First-principles data

DFT (r2SCAN) gives Ga₂Si₂Ti₅ (Cmce, orthorhombic) an absorptive part ε_2 of the interband dielectric function averaged from 800 to 2500 nm of 33. DFT (r2SCAN) predicts that Ba2RhAg2 (C2/m) has an absorptive part ε_2 of the interband dielectric function averaged from 800 to 2500 nm of 21. DFT (r2SCAN) predicts that Al₂Au₄Ti₃ (P3̄m1, trigonal) has an absorptive part ε_2 of the interband dielectric function averaged from 800 to 2500 nm of 33. DFT (r2SCAN) predicts that AsPSn₂ (Amm2, orthorhombic) has an absorptive part ε_2 of the interband dielectric function averaged from 800 to 2500 nm of 1.7. DFT (r2SCAN) gives Ba₂Pt₂Sn (Immm, orthorhombic) an absorptive part ε_2 of the interband dielectric function averaged from 800 to 2500 nm of 22. DFT (r2SCAN) gives Ag₂BaGe₂ (I4/mmm, tetragonal) an absorptive part ε_2 of the interband dielectric function averaged from 800 to 2500 nm of 12. DFT (r2SCAN) predicts that AlCu₃Ge₄Y₂ (P4̄m2, tetragonal) has an absorptive part ε_2 of the interband dielectric function averaged from 800 to 2500 nm of 32. DFT (r2SCAN) predicts that As₂EuRu₂ (I4/mmm, tetragonal) has an absorptive part ε_2 of the interband dielectric function averaged from 800 to 2500 nm of 21. DFT (r2SCAN) predicts that Al₃Ge₂RhScY₂ (Amm2, orthorhombic) has an absorptive part ε_2 of the interband dielectric function averaged from 800 to 2500 nm of 15. DFT (r2SCAN) gives CaMgZnGa (F-43m) an absorptive part ε_2 of the interband dielectric function averaged from 800 to 2500 nm of 41. DFT (r2SCAN) predicts that HfMgP₄Sc₂ (P2/m, monoclinic) has an absorptive part ε_2 of the interband dielectric function averaged from 800 to 2500 nm of 9.5. DFT (r2SCAN) predicts that Ga₄RhZr (Cmcm, orthorhombic) has an absorptive part ε_2 of the interband dielectric function averaged from 800 to 2500 nm of 36.